First-principles data

diamond cubic elemental silicon (space group No. 227), defect pair of a substitutional boron impurity and interstitial iron (B(Si)–Fe(i)), charge 0, spin 3/2, about C3v symmetry, nucleus: Si with 1 B at 2.07 Å and 3 Si at 2.39 Å, 4.33 Å from the atom with the most spin
functional: PBEsol on HSE06 geometries
remark: the isotropic part lacks core polarization
isotropic ²⁹Si hyperfine coupling a: -14.8 MHz
axial ²⁹Si hyperfine coupling b (A∥ = a + 2b): -1.70 MHz